Experimentally, As2O3 (phase not stated) has a formation enthalpy of -157 kcal/mol, or -1.362 eV/atom (298 K). DFT-PBE predicts that As₂O₃ (Ima2, #46) has a formation enthalpy of -0.94 eV/atom.
DFT-PBE gives Ba₃Bi₂Ca₃In (P6̄2m, #189) a formation enthalpy of -0.70 eV/atom.
DFT (r2SCAN) gives GaLa₂MnO₆ (I4/mmm, #139) a formation enthalpy of -2.91 eV/atom.
DFT (r2SCAN) predicts that ThPt2P2 (P4/nmm) has a formation enthalpy of -1.05 eV/atom.
DFT (r2SCAN) gives CsMo₂O₈Y (P3̄m1, #164) a formation enthalpy of -2.62 eV/atom.
DFT (r2SCAN) gives AgF₄Li (C2/m, #12) a formation enthalpy of -1.86 eV/atom.
DFT (r2SCAN) predicts that AsCoRh (Pnma, #62) has a formation enthalpy of -0.25 eV/atom.
r²SCAN+rVV10 predicts that Ba₂I₂Pt (R3̄m, #166) has a formation enthalpy of -1.42 eV/atom.
As measured, HfO2 (phase not stated) has a formation enthalpy of -271.1 kcal/mol (298 K). DFT-PBE gives ferroelectric orthorhombic HfO₂ a formation enthalpy of -3.43 eV/atom.
DFT-PBE gives Sc2CoNi (Fm-3m) a formation enthalpy of -0.42 eV/atom.
DFT (r2SCAN) predicts that Ge₂Sc₃Y (P4/nmm, #129) has a formation enthalpy of -0.80 eV/atom.
DFT (r2SCAN) gives Sc2CdAl (Fm-3m) a formation enthalpy of -0.39 eV/atom.
DFT (r2SCAN) gives Cd₄CuLa₅ (P4/mmm, #123) a formation enthalpy of -0.32 eV/atom.
r²SCAN+rVV10 gives AlCa₂N₄Sb (I4̄, #82) a formation enthalpy of -0.94 eV/atom.
DFT (r2SCAN) gives Al₃Hf₃Ni₂Os (P6̄2m, #189) (without spin polarization) a formation enthalpy of -0.65 eV/atom.
r²SCAN+U gives Cr₂F₆Li (P4₂nm, #102) a formation enthalpy of -2.96 eV/atom.
DFT (r2SCAN) predicts that Ta5Ni2Ge3 (Cmc21) has a formation enthalpy of -0.33 eV/atom.
DFT (r2SCAN) gives Re₇Si₆Zr₄ (Im3̄m, #229) (without spin polarization) a formation enthalpy of -0.52 eV/atom.
r²SCAN+rVV10 predicts that Cl₆Hg₂KNa (Pmn2₁, #31) has a formation enthalpy of -1.39 eV/atom.
DFT (r2SCAN) gives O₆Pa₂RbSr (P2₁/m, #11) a formation enthalpy of -3.42 eV/atom.
r²SCAN+rVV10 predicts that AuBiO₂Pb (Cmcm, #63) has a formation enthalpy of -0.84 eV/atom.
r²SCAN+rVV10 gives AgCl₃Fe (C222₁, #20) a formation enthalpy of -0.90 eV/atom.
DFT (r2SCAN) gives Ba₂Cd₁₄Pt₃ (R3̄m, #166) a formation enthalpy of -0.35 eV/atom.
DFT (r2SCAN) gives Tl2Hg3Te4 (C2/c) a formation enthalpy of -0.26 eV/atom.
As measured, SnSe2 (P-3m1) has a formation enthalpy of -124.7 kJ/mol (298 K). DFT-PBE predicts that SnSe2 (I4/mcm) has a formation enthalpy of -0.22 eV/atom.
DFT-PBE predicts that Mn₅Ni₂O₁₂ (P1̄, #2) has a formation enthalpy of -1.47 eV/atom.
DFT (r2SCAN) predicts that AgCuGdI₅ (Cc, #9) has a formation enthalpy of -0.92 eV/atom.
r²SCAN+U predicts that Mn2V3O8 (C2/m) has a formation enthalpy of -2.35 eV/atom.
hybrid DFT (HSE06) predicts that RbCu2As (I41/amd) has a formation enthalpy of -0.22 eV/atom.
r²SCAN+U gives trirutile CoO₆Sb₂ a formation enthalpy of -1.64 eV/atom.
DFT (r2SCAN) gives NaSbTl₂ (P4/mmm, #123) a formation enthalpy of -0.16 eV/atom.
r²SCAN+rVV10 gives CrN₂Si (I4̄2d, #122) a formation enthalpy of -0.93 eV/atom.